Calculated properties

- Ba<sub>2</sub>LaReO<sub>6</sub> (P-1): DFT-r2SCAN volume 15.8 Å³ per atom